{"formula": "Mo2TaNb", "sg": "Fm-3m", "case": "-1% (001) biaxial strain", "xc": "PBEsol", "DOS near EF (about ±0.2 eV) [states/eV per atom]": 0.576, "elastic strain energy [meV atom⁻¹]": 4.972, "mean in-plane stress σ∥ (positive = tensile) [GPa]": -4.574}
{"formula": "Rh2Ir", "sg": "P-3m1", "case": "-1.6% (0001) biaxial strain", "xc": "PW91", "DOS near EF (about ±0.2 eV) [states/eV per atom]": 1.184}
{"formula": "VPt2S3Se3", "sg": "P3m1", "xc": "rev-vdW-DF2", "DOS near EF (about ±0.2 eV) [states/eV per atom]": 0.290, "spin polarisation of the electronic states near the Fermi level [%]": 71.65, "largest atomic spin magnetic moment [Bohr magnetons]": 1.268}
{"formula": "Zn2EuGe2", "sg": "P4/nmm", "case": "+3% [110]/[001] shear strain", "xc": "PBE", "remark": "doubtful", "DOS near EF (about ±0.2 eV) [states/eV per atom]": 0.479, "spin polarisation of the electronic states near the Fermi level [%]": 54.90}
{"formula": "ZrSi3C2Ge2", "sg": "Pmm2", "xc": "r²SCAN", "DOS near EF (about ±0.2 eV) [states/eV per atom]": 0.332}
{"formula": "R8 germanium", "xc": "GFN1-xTB (tight binding)", "DOS near EF (about ±0.2 eV) [states/eV per atom]": 0.090, "isotropic shear modulus μ (Hill approximation) [GPa]": 33.97, "Young's modulus (Voigt–Reuss–Hill average) [GPa]": 85.68, "structural energy difference relative to the P63/mmc form [meV atom⁻¹]": 148.7, "Poisson's ratio (Hill)": 0.261, "Vickers hardness HV from an empirical formula [GPa]": 5.130, "lab value": "Ge (Fd-3m): shear modulus = 54.5 GPa (isotropic aggregate from single-crystal elastic data), Young's modulus = 131.6 GPa (isotropic aggregate from single-crystal elastic constants), Poisson's ratio = 0.28, microindentation hardness = 7.644 GPa"}
{"formula": "NiIn2SnO6", "sg": "P-6m2", "xc": "LAK", "DOS near EF (about ±0.2 eV) [states/eV per atom]": 0.142}
{"formula": "InBa2AsO6", "sg": "P4/mmm", "xc": "PBEsol", "DOS near EF (about ±0.2 eV) [states/eV per atom]": 0.044}
{"formula": "CdHgTe2", "sg": "P4/mmm", "case": "-0.75% uniaxial strain along [001]", "xc": "LDA", "DOS near EF (about ±0.2 eV) [states/eV per atom]": 0.466, "elastic strain energy [meV atom⁻¹]": 0.474, "σ_uniaxial (tensile > 0) [GPa]": -0.796}
{"formula": "NiIrRu", "sg": "I4mm", "xc": "PBEsol", "DOS near EF (about ±0.2 eV) [states/eV per atom]": 1.316, "mean Fermi velocity ⟨vF⟩ [10⁵ m/s]": 3.606, "isotropically averaged Drude plasma energy [eV]": 6.831, "ωp (basal plane) [eV]": 7.264, "Drude plasma energy ħω_p along the c axis [eV]": 5.869, "mean ρ0 × λ over crystal directions [10⁻¹⁶ Ω m²]": 4.729}
{"formula": "α-zirconium", "case": "-3% (10-10) biaxial strain", "xc": "PW91+SOC", "DOS near EF (about ±0.2 eV) [states/eV per atom]": 1.118}
{"formula": "Al2NP", "sg": "P-4m2", "xc": "PBEsol", "DOS near EF (about ±0.2 eV) [states/eV per atom]": 0.103, "isotropic shear modulus μ (Hill approximation) [GPa]": 59.36, "Young's modulus (Voigt–Reuss–Hill average) [GPa]": 153.7, "C11 [GPa]": 196.8, "C12 [GPa]": 80.70, "C13 [GPa]": 101.7}